Computed values

1. HfO2: polar orthorhombic HfO2 with 2 Si and 2 H added, and 2 Hf removed, structure 1712ac: PBEsol energy change from the start -2.15 eV
2. Al2O3: α-Al2O3 with 1 Cl and 1 N added, and 3 O removed, structure 756355: PBEsol energy change from the start -0.09 eV
3. Si: silicon with 1 Ge and 1 Sb added, and 3 Si removed, in charge state −1, structure 3b1fed: PBEsol energy change from the start -0.79 eV
4. MgO: MgO with 2 B, 1 C and 2 O added, and 2 Mg removed, structure 8e2661: PBEsol energy change from the start 0.68 eV
5. MoSe2: monolayer MoSe2 with 1 F, 1 Mo and 1 O added, and 1 Se removed, structure ce14ea: PBEsol energy change from the start -6.50 eV
6. GaN: GaN with 1 In, 2 N and 1 Si added, and 2 Ga removed, in charge state +1, structure 27d2c5: PBEsol energy change from the start -2.47 eV
7. SiC: 4H-SiC with 1 C, 1 N and 1 O added, and 2 Si removed, structure 4ee2aa: PBEsol energy change from the start -0.32 eV
8. WS2: monolayer WS2 with 3 S removed, structure b2903f: DFT (r2SCAN) energy change from the start -0.34 eV
9. Ru: the Ru(0001) surface with 3 C and 1 O added, structure 2056e9: PBEsol energy change from the start 0.52 eV
10. CdTe: CdTe with 1 As and 3 Se added, and 3 Te removed, in charge state +1, structure 92964d: DFT (r2SCAN) energy change from the start -0.06 eV